Calculated properties

According to r2SCAN, AgCsTe (I4/mmm, tetragonal) has a volume of 53.3 Å³/atom.